Task: estimate the r²SCAN+rVV10 result for the reaction O-H* + TiBr4 → O-TiBr3* + HBr at a full inhibitor layer of (dimethylamino)trimethylsilane (bound by SiMe3(NMe2) + H* → SiC3H9* + C2H7N; 2.8 per nm²), less one molecule per cell, on a-SiO₂ slab with 4.1 surface OH per nm² (1.45 nm² cell) (remark: not checked against measurements; one patch of a glass that a learned potential made; the slab has a lower form).
Answer: saddle-point energy relative to the isolated reactants 0.32 eV, surface reaction barrier starting from the adsorbed state 0.82 eV, ΔETS, inhibited minus uninhibited surface, each at its best site 0.55 eV, adsorbed-product state energy with respect to the isolated reactants -0.11 eV and ΔE_rxn (separated reactants → separated products) 0.24 eV

Task: estimate the r²SCAN+rVV10 result for the reaction O-[C3H7Cl2Si]* + HfCl4 → O-HfCl3* + [C3H7Cl2Si]Cl* at a full inhibitor layer of trichloro(propyl)silane (bound by Si(nPr)Cl3 + H* → SiC3H7Cl2* + HCl; 2.5 per nm²), less one molecule per cell, on a-HfO₂ slab with 6.7 surface OH per nm² (1.19 nm² cell) (remark: an unconfirmed saddle; one patch of a glass that a learned potential made).
Answer: transition-state Bader charge of the reacting O atom -1.29 e, transition-state Bader charge of the reacting Si atom 2.96 e, transition-state Bader charge of the reacting Hf atom 2.48 e and transition-state Bader charge of the reacting Cl atom -0.77 e